formula, symmetry, functional, result
C6H12N6O9Pb, No. 2, r²SCAN+rVV10, "electrons per atom (filled shells, Pb 6s) 1.9; band centre from the valence band top (filled shells, Pb 6s) -5.12 eV; electrons per atom (filled shells, Pb 6p) 0.9; band centre from the valence band top (filled shells, Pb 6p) -3.90 eV; electrons per atom (filled shells, C 2p) 2.4; band centre from the valence band top (filled shells, C 2p) -5.88 eV"
Sn4O9P2, No. 14, r2SCAN, "electrons per atom (filled shells, O 2p) 5.0; band centre from the valence band top (filled shells, O 2p) -4.05 eV"